First-principles data

compound & space group & case & measured & theory & remark & result \\
\hline
orthorhombic Pb$_{2}$PtCaO$_{6}$ & No. 65 & at 7.5 GPa & - & DFT-LDA & - & DOS within ~0.2 eV of E$_{F}$ 0.183 states/eV per atom \\
orthorhombic PbTi$_{5}$ & No. 65 & - & - & DFT-LDA & - & DOS within ~0.2 eV of E$_{F}$ 1.298 states/eV per atom \\
Y3PdAg2 & P4/mmm & on the lattice of Sc3PdAg2 & - & r2SCAN+SOC & - & DOS within ~0.2 eV of E$_{F}$ 0.635 states/eV per atom \\
trigonal SnTiZrSe$_{6}$ & No. 156 & +0.5% strain applied along the [0001] axis & - & DFT-LDA & - & DOS within ~0.2 eV of E$_{F}$ 0.128 states/eV per atom \\
trigonal Mo$_{4}$W$_{3}$Nb$_{2}$ & No. 164 & ε$_{biax}$ = +1% in the (0001) plane & - & HSE06 hybrid DFT & - & DOS within ~0.2 eV of E$_{F}$ 0.325 states/eV per atom; total energy per atom referenced to zero strain 4.191 meV per atom; avg. in-plane stress (+ = tension) 4.292 GPa \\
rhombohedral IrHf$_{3}$Zr$_{2}$ & No. 166 & - & - & HSE06 hybrid DFT & - & DOS within ~0.2 eV of E$_{F}$ 0.855 states/eV per atom \\
ZrGe2CuN & P4/mmm & - & - & mBEEF & - & DOS within ~0.2 eV of E$_{F}$ 0.314 states/eV per atom \\
tetragonal Al$_{5}$Rh$_{3}$Ir$_{2}$ & No. 123 & - & - & HSE06 hybrid DFT & - & DOS within ~0.2 eV of E$_{F}$ 0.171 states/eV per atom \\
orthorhombic ordered Sn$_{0.6}$Ge$_{0.4}$ & No. 44 & - & - & BEEF-vdW & - & DOS within ~0.2 eV of E$_{F}$ 0.131 states/eV per atom \\
tetragonal WTi$_{2}$B$_{2}$ & No. 127 & - & - & PBEsol+SOC & - & DOS within ~0.2 eV of E$_{F}$ 0.484 states/eV per atom \\
LaSc3S4 & Pm-3m & -1.5% biaxial strain in the (001) plane & - & WC & - & DOS within ~0.2 eV of E$_{F}$ 0.535 states/eV per atom; total energy per atom referenced to zero strain 7.701 meV per atom; avg. in-plane stress (+ = tension) -4.327 GPa \\
orthorhombic Al$_{5}$Ta$_{3}$ & No. 65 & - & - & DFT (PBEsol) & - & DOS within ~0.2 eV of E$_{F}$ 0.493 states/eV per atom; arithmetic mean of the Voigt and Reuss shear moduli 73.61 GPa; polycrystalline Young's modulus (Hill) 189.7 GPa; ν$_{VRH}$ 0.288; longitudinal wave speed c$_{L}$ in a polycrystal 5.314 km s⁻¹; polycrystalline transverse sound velocity 2.898 km s⁻¹ \\
trigonal MoTaCN & No. 164 & - & - & GAM & - & DOS within ~0.2 eV of E$_{F}$ 0.212 states/eV per atom \\
tetragonal AuAs & No. 129 & at the lattice parameters of InAs & - & DFT-LDA & - & DOS within ~0.2 eV of E$_{F}$ 0.818 states/eV per atom; average Fermi velocity 4.505 10⁵ m/s \\
orthorhombic ordered Hf$_{0.5}$Zr$_{0.5}$Ni & No. 38 & - & - & r2SCAN meta-GGA & - & DOS within ~0.2 eV of E$_{F}$ 0.561 states/eV per atom; average Fermi velocity 3.547 10⁵ m/s; intraband plasma frequency ω$_{p}$ (isotropic average) 3.714 eV; mean ρ$_{0}$ × λ over crystal directions 15.86 10⁻¹⁶ Ω m² \\
Sc6RhP2 & P-62m & - & - & HSE06 hybrid DFT & - & DOS within ~0.2 eV of E$_{F}$ 0.735 states/eV per atom; arithmetic mean of the Voigt and Reuss shear moduli 51.60 GPa; polycrystalline Young's modulus (Hill) 131.3 GPa; C11 162.5 GPa; C12 78.13 GPa; C13 63.57 GPa \\
NiAs-type NbS & - & -2% strain applied along the [1$\bar{1}$00] axis & - & r2SCAN+SOC & - & DOS within ~0.2 eV of E$_{F}$ 0.636 states/eV per atom; average Fermi velocity 5.431 10⁵ m/s; total energy per atom referenced to zero strain 3.243 meV per atom; uniaxial stress (tension positive) -3.430 GPa \\
trigonal Ga$_{2}$Zr$_{4}$CN & No. 164 & - & - & WC & doubtful: the average over energy may be far from the value at the Fermi level itself, and can even change the other way & DOS within ~0.2 eV of E$_{F}$ 0.348 states/eV per atom \\
trigonal Zn$_{3}$Ba$_{2}$ & No. 164 & - & - & r2SCAN meta-GGA & - & DOS within ~0.2 eV of E$_{F}$ 0.761 states/eV per atom; intraband plasma frequency ω$_{p}$ (isotropic average) 3.549 eV; unscreened plasma energy in the basal plane 3.967 eV; mean ρ$_{0}$ × λ over crystal directions 20.56 10⁻¹⁶ Ω m²; product of resistivity and electron mean free path in the ab plane 18.14 10⁻¹⁶ Ω m² \\
Ti3ZnN & P63/mmc & - & - & HSE06 hybrid DFT & - & DOS within ~0.2 eV of E$_{F}$ 0.259 states/eV per atom \\
orthorhombic TaAgS$_{3}$ & No. 63 & - & - & DFT (PBEsol) & - & DOS within ~0.2 eV of E$_{F}$ 0.050 states/eV per atom; arithmetic mean of the Voigt and Reuss shear moduli 39.93 GPa; polycrystalline Young's modulus (Hill) 105.3 GPa; ν$_{VRH}$ 0.319; longitudinal wave speed c$_{L}$ in a polycrystal 4.588 km s⁻¹; polycrystalline transverse sound velocity 2.365 km s⁻¹ \\
orthorhombic NiIrW$_{2}$ & No. 25 & - & - & HSE06 hybrid DFT & - & DOS within ~0.2 eV of E$_{F}$ 0.471 states/eV per atom; average Fermi velocity 5.578 10⁵ m/s; arithmetic mean of the Voigt and Reuss shear moduli 148.8 GPa; polycrystalline Young's modulus (Hill) 388.2 GPa; ν$_{VRH}$ 0.304; longitudinal wave speed c$_{L}$ in a polycrystal 5.365 km s⁻¹ \\
Sc3Sb2 & R-3m & - & - & DFT-LDA & - & DOS within ~0.2 eV of E$_{F}$ 0.978 states/eV per atom \\
orthorhombic Tl$_{4}$As$_{3}$Bi & No. 38 & - & - & r2SCAN meta-GGA & - & DOS within ~0.2 eV of E$_{F}$ 0.141 states/eV per atom \\
cubic GaIrHfMg & No. 216 & - & - & DFT (PBEsol) & - & DOS within ~0.2 eV of E$_{F}$ 0.415 states/eV per atom; average Fermi velocity 4.560 10⁵ m/s \\
cubic CdPdRhSc & No. 216 & at the lattice parameters of ScRhNiCd & - & PBEsol+SOC & - & DOS within ~0.2 eV of E$_{F}$ 0.531 states/eV per atom \\
trigonal Ag$_{2}$LaSrSi$_{2}$ & No. 164 & at the lattice parameters of SrLaAg$_{2}$Ge$_{2}$ & - & DFT-LDA & - & DOS within ~0.2 eV of E$_{F}$ 0.693 states/eV per atom \\
orthorhombic Sc$_{3}$Se$_{2}$S & No. 71 & +1% strain applied along the [001] axis & - & BLYP & - & DOS within ~0.2 eV of E$_{F}$ 0.570 states/eV per atom \\
orthorhombic W$_{3}$Ta & No. 71 & +2% biaxial (001) strain at constant perpendicular cell length & - & HSE06 hybrid DFT & - & DOS within ~0.2 eV of E$_{F}$ 0.300 states/eV per atom; average Fermi velocity 8.259 10⁵ m/s; total energy per atom referenced to zero strain 25.89 meV per atom; avg. in-plane stress (+ = tension) 12.24 GPa \\
YTi2Mn3 & P4/mmm & on the lattice of YTi2Ru3 & - & mBEEF & doubtful & DOS within ~0.2 eV of E$_{F}$ 1.081 states/eV per atom; degree of spin polarisation around E$_{F}$ -40.26 %; maximum atom-resolved spin moment 3.311 Bohr magnetons \\
tetragonal Nb$_{2}$C & No. 136 & - & - & DFT (PBEsol) & - & DOS within ~0.2 eV of E$_{F}$ 0.524 states/eV per atom; intraband plasma frequency ω$_{p}$ (isotropic average) 4.822 eV; unscreened plasma energy in the basal plane 4.749 eV; c-axis Drude plasma frequency 4.964 eV; mean ρ$_{0}$ × λ over crystal directions 10.73 10⁻¹⁶ Ω m²; product of resistivity and electron mean free path in the ab plane 11.03 10⁻¹⁶ Ω m² \\
cubic perovskite SrFeO3 & Pm-3m & +4.5% uniaxial strain along [001], other dimensions held & unstrained SrFeO3 (perovskite, Pm-3m): ordered moment 2.7 μB (for Fe, 77 K, helical spin structure) & r2SCAN+SOC & - & DOS within ~0.2 eV of E$_{F}$ 0.150 states/eV per atom; maximum atom-resolved spin moment 3.424 Bohr magnetons; largest single-atom μ$_{orb}$ (magnitude) 0.010 Bohr magnetons \\